Computed values

- Sn4HfS6Se4 (P3m1, #156), (0001) in-plane biaxial strain of +0.75%: r2SCAN+D3(BJ) (remark: without LO-TO splitting) top optical phonon 346 cm-1
- MoSi5Ge6 (P3m1, #156): MACE-MPA-0 (machine-learned potential) (remark: without LO-TO splitting) top optical phonon 335 cm-1
- ordered Sc0.25In0.25Al0.5N (P2/m, #10), under 4 GPa pressure: r2SCAN (remark: without LO-TO splitting) top optical phonon 695 cm-1
- ZnLiRbF6 (P312, #149), uniaxially strained by +1.5% along [0001]: PET-OMAD-S (machine-learned potential) (remark: without LO-TO splitting) top optical phonon 470 cm-1